At the PBEsol on r2SCAN+rVV10 geometries level, a free-standing (001) film of 6 cation layers cut from monoclinic (P21/c) ZrO2 (2×1 cell, bare, doped with 2 Nd for Zr and 1 O vacancy per 54 Å² cell, dopants in the second cation layer) (remark: the same calculation in r2SCAN+rVV10 missed its lab check; includes a lasting rearrangement of the host; the doped film is only metastable with the dopants in the middle; includes a rearrangement of a face with the dopants in the middle) shows a dopant segregation energy referenced to the mid-film site, negative when segregation is favored of -0.558 eV per Nd.